DFT results

- monoclinic S7Sc5 (C2/m), magnesium interstitial: DFT-PBEsol partial atomic volume of a single added Mg atom 13.2 Å^3, change in total magnetic moment of the cell on adding one Mg atom 0.00 μ_B
- hexagonal CrN2 (chromium dinitride) (P63/mmc), magnesium interstitial: DFT-r2SCAN partial atomic volume of a single added Mg atom 22.9 Å^3, change in total magnetic moment of the cell on adding one Mg atom 3.71 μ_B
- orthorhombic Ba2Fe6O11 (Pnnm), magnesium interstitial: DFT-r2SCAN (remark: with one Fe atom pushed out of its site) partial atomic volume of a single added Mg atom 9.9 Å^3
- Sn2GeSi (I-42d), interstitial Mg: DFT-r2SCAN partial atomic volume of a single added Mg atom 26.6 Å^3, change in total magnetic moment of the cell on adding one Mg atom 0.00 μ_B
- c-zirconium(IV) nitride, magnesium interstitial: DFT-r2SCAN partial atomic volume of a single added Mg atom 38.2 Å^3, change in total magnetic moment of the cell on adding one Mg atom 0.00 μ_B
- MgRuO4 (P2/c), interstitial Mg: DFT-r2SCAN partial atomic volume of a single added Mg atom 9.8 Å^3, change in total magnetic moment of the cell on adding one Mg atom 0.11 μ_B
- orthorhombic Nb8O14Sr (Pbam), magnesium interstitial: DFT-r2SCAN partial atomic volume of a single added Mg atom 12.6 Å^3, change in total magnetic moment of the cell on adding one Mg atom 0.00 μ_B